First-principles data

MgBe3O4 (space group #186) by r2SCAN meta-GGA -> E_form -2.87 eV atom⁻¹